Simulation summary

Formula, Symmetry, Case, Theory, Mean atomic volume [Å^3/atom]
monoclinic ordered Ca2Ta0.5Nb0.5N3, "C2, No. 5", -, r²SCAN+rVV10, 15.2
monoclinic ordered YAl0.5In0.5O3, "Cm, No. 8", -2% biaxial strain in the (100) plane, PET-MAD-S 1.6 (machine-learned potential), 12.5
SrGaN, P4/nmm, -1% uniaxial strain along [100], MACE-MPA-0 (machine-learned potential), 19.2
Sn4Si3C, P3m1, +2.25% biaxial strain in the (0001) plane, DFT-LDA, 24.0
orthorhombic ordered V3Mo0.5W1.5, "Amm2, No. 38", -, PET-OMAD-S (machine-learned potential), 13.9
orthorhombic CdTa3, "Cmmm, No. 65", -, MS-B86bl, 18.3
tetragonal PdNiCo4Y6, "I4/mmm, No. 139", +1.2% uniaxial strain along [100], HISS, 21.1
tetragonal WHf, "P4/nmm, No. 129", -, SG4, 18.3
Ir4Sb3AsSe4, R3, -, r²SCAN, 19.6
cubic CoMnTiGe, "F-43m, No. 216", -, r²SCAN, 12.0
tetragonal ordered Mg0.6Zn0.4Se, "I-4m2, No. 119", +3% uniaxial strain along [110], r²SCAN, 25.0
orthorhombic Zn4SnS5, "Imm2, No. 44", -, GGA-PBEsol, 21.2